Simulation summary

crystal  space group  case  functional  result
rhombohedral SiSbTe3  #148  freestanding sheet, 1 monolayer  LDA  IP 5.22 eV
tetragonal La-Ni-Rh-Sn compound LaNiRhSn2(100) surface  #129  4.4 Å slab  HSE  theoretical band gap 0.00 eV
monoclinic La2Ni3Si2 (lanthanum nickel silicide)  #12  (001) facet, 17.8 Å slab  r²SCAN  mean NN distance 2.509 angstrom; film thickness measured between the outermost atomic centers 16.52 angstrom; shortest interatomic contact 2.235 angstrom
hexagonal Ti2PBi  #194  neutral P-on-Bi antisite defect, 32-atom supercell  LDA  electronic DOS in a window of about ±0.4 eV centered on the Fermi energy 0.591 states/eV per atom